Task: estimate the DFT-HSE06 result for IrLi4O6Zr (space group C2).
Answer: calculated band gap 1.5 eV

Task: estimate the DFT-r2SCAN result for La4AuN2 (space group Cmcm).
Answer: 2p orbital population per N atom (occupied states) 3.9 and DOS-weighted average of E − EF over occupied N 2p states -2.79 eV

Q: What does DFT-HSE06 give for ScPSe3S (space group P-1)?
A: The calculated direct gap Eg^dir is 2.09 eV and the calculated band gap with SOC is 2.04 eV.

Q: What does DFT-HSE06 give for Cs3H8Re (space group I-42m)?
A: The calculated direct gap Eg^dir is 2.93 eV, the calculated band gap with SOC is 2.93 eV and the calculated SOC-corrected minimum direct gap is 2.93 eV.

Task: estimate the DFT-r2SCAN result for AsPd2Se3 (space group C2/m).
Answer: Drude plasma frequency 3.28 eV, vF,rms 4.66 ×10⁵ m/s, ρ0 × λ 23.8 ×10⁻¹⁶ Ω m², min. plasma freq. 2.50 eV, maximum Drude plasma frequency 3.64 eV and product of resistivity and electron mean free path along the most favourable axis 20.3 ×10⁻¹⁶ Ω m²

Task: estimate the DFT-r2SCAN result for Au3BaMg6 (space group P21/m).
Answer: Bader partial charge averaged over Ba sites 1.21 e, Bader partial charge averaged over Mg sites 1.32 e and Bader partial charge averaged over Au sites -3.04 e

Q: What does r2SCAN+U give for F6Sn2V (space group C2/c) (remark: elastically unstable)?
A: The C44 is 8.1 GPa, the C55 is 11.1 GPa, the C66 is 16.0 GPa, the C15 is -5.7 GPa, the C25 is -2.5 GPa and the C35 is 9.9 GPa.

Q: What does r2SCAN+rVV10 give for RbCuZrTe2S (space group Cmcm)?
A: The 5s orbital population per Te atom (occupied states) is 1.8, the DOS-weighted average of E − EF over occupied Te 5s states is -11.32 eV, the 5p orbital population per Te atom (occupied states) is 4.7, the DOS-weighted average of E − EF over occupied Te 5p states is -2.81 eV, the 3p orbital population per S atom (occupied states) is 4.9 and the DOS-weighted average of E − EF over occupied S 3p states is -3.95 eV.

Task: estimate the r2SCAN+rVV10 result for C2H6Cd3I6N2O2 (space group Pnnm).
Answer: minimum nitrogen–hydrogen bond distance d_min 1.01 Å, minimum carbon–hydrogen bond distance d_min 1.10 Å, minimum carbon–oxygen bond distance d_min 1.25 Å, minimum cadmium–oxygen bond distance d_min 2.32 Å, minimum hydrogen–iodine bond distance d_min 2.76 Å and minimum cadmium–iodine bond distance d_min 2.92 Å

Q: What does DFT-r2SCAN give for La2Au4SnSb (space group P-3m1)?
A: The mean Bader atomic volume of lanthanum is 21.4 Å³, the mean Bader atomic volume of gold is 24.5 Å³, the mean Bader atomic volume of tin is 25.2 Å³ and the mean Bader atomic volume of antimony is 27.4 Å³.

Task: estimate the DFT-r2SCAN result for Ag5O6Te (space group C2/m).
Answer: Drude plasma frequency 1.78 eV, vF,rms 2.86 ×10⁵ m/s, ρ0 × λ 44.9 ×10⁻¹⁶ Ω m², min. plasma freq. 0.56 eV, maximum Drude plasma frequency 2.90 eV and product of resistivity and electron mean free path along the most favourable axis 17.0 ×10⁻¹⁶ Ω m²

Q: What does DFT-r2SCAN give for ZrTa3Ni2 (space group Fmm2)?
A: The nearest-neighbour spacing d(Ni–Ni) is 2.46 Å, the minimum tantalum–nickel bond distance d_min is 2.63 Å and the minimum zirconium–nickel bond distance d_min is 2.67 Å.